DFT results

HSE06 on r2SCAN geometries run on amorphous InGaZnO4 (a-InGaZnO4), Zn atom (bonded to 4 O; 3.23 Å from the defect) at interstitial H (charge +1; as a hydroxyl; nearest metals Zn at 2.5 Å, Zn at 2.5 Å, In at 2.6 Å, Zn at 2.7 Å and Ga at 3.1 Å) (remark: such values missed their lab check; a learned potential made the glass; includes a lasting rearrangement of the glass) finished: ⁶⁷Zn quadrupolar coupling constant C_Q = 17.4 MHz